Calculated properties

Compound	Space group	Theory	Result
CsCuTe3	C2/c	r2SCAN+rVV10	number of electrons in occupied 5p states per Te atom 4.4; occupied Te 5p band center relative to the valence band maximum -2.72 eV
CsGaS$_3$	P2$_1$/c	r2SCAN+rVV10 shifted to the HSE06 gap	n(589 nm) at 7° from the a axis 2.02; refractive index along the b axis at 589 nm 2.08; 589 nm index of refraction with vibration direction nearly normal to (001) 2.21
Cs$_2$HgTaBr$_6$	Pmmn	r2SCAN+rVV10	number of electrons in occupied 5p states per Cs atom 6.0; occupied Cs 5p band center relative to the valence band maximum -9.00 eV; number of electrons in occupied 5d states per Hg atom 10; occupied Hg 5d band center relative to the valence band maximum -5.72 eV; number of electrons in occupied 5d states per Ta atom 3.5; number of electrons in occupied 4p states per Br atom 5.5
La$_3$Au$_2$Ga$_9$	Immm	DFT (r2SCAN)	average net Bader charge per La atom 1.43 e; average net Bader charge per Au atom -1.06 e; average net Bader charge per Ga atom -0.24 e
PuNi2GeH	Cmcm	DFT (r2SCAN)	average Bader volume of Pu 19.9 Å^3; average Bader volume of Ni 13.1 Å^3; average Bader volume of Ge 15.6 Å^3; average Bader volume of H 5.3 Å^3
ordered Mg$_{0.75}$Zn$_{0.25}$O	Cm	DFT (r2SCAN)	effective mass of electrons 0.34 mₑ
Sr$_2$CaPuO$_6$	P2$_1$/c	DFT (r2SCAN)	Pu local moment 2.04 Bohr magnetons
Fe3Ni4Pt	Pmma	DFT (r2SCAN)	net magnetization 1.5 μB per atom
Na$_3$La$_3$SnS$_8$	R-3m	r2SCAN+rVV10	effective mass of electrons 0.40 mₑ
β-KCeF$_4$	-	r2SCAN+U	B/G 2.20; longitudinal speed of sound 4.66 km s⁻¹; v$_t$ 2.48 km s⁻¹; average elastic wave velocity v$_m$ 2.77 km s⁻¹; θ$_{Debye}$ 331 K; lower limit of lattice thermal conductivity 0.86 W/mK
NiCu	Cmmm	DFT (r2SCAN)	distance between nearest copper atoms 2.43 angstrom; distance between nearest nickel atoms 2.43 angstrom
C$_{10}$H$_{14}$O$_4$Pd	P2$_1$/c	r2SCAN+rVV10	effective hole mass parallel to b 0.93 mₑ
GaCrF3	P-1	r2SCAN + spin-orbit coupling	magnetocrystalline anisotropy coefficient 0.55 MJ/m³; MAE 0.25 meV per magnetic atom
PbSe$_3$	Pnma	r2SCAN+rVV10	elastic stiffness C44 17.3 GPa; elastic stiffness C55 3.5 GPa; elastic stiffness C66 12.8 GPa
Sc3GaO6	R-3	DFT (r2SCAN)	number of electrons in occupied 3d states per Sc atom 1.2; occupied Sc 3d band center relative to the valence band maximum -2.17 eV; number of electrons in occupied 4s states per Ga atom 0.5; occupied Ga 4s band center relative to the valence band maximum -5.28 eV; number of electrons in occupied 4p states per Ga atom 0.7; occupied Ga 4p band center relative to the valence band maximum -3.33 eV
RbTlGe$_2$Cl$_6$	C2/c	r2SCAN+rVV10	volume 30 A^3/atom